DFT results

* orthorhombic HfZr5N3 [Cmmm, no. 65], N self-interstitial: DFT (r2SCAN) binding energy E_b of one inserted N atom 3.16 eV, V(host + one N atom) − V(host) -1.4 Å³, change in the cell's net magnetic moment due to a single nitrogen interstitial 0.00 μ_B